CuCrTaO6 (P42nm) by r²SCAN+U => sizes of spin moments (with spin-orbit coupling, Cu) 0.97 μB, sizes of spin moments (with spin-orbit coupling, Cr) 1.65 μB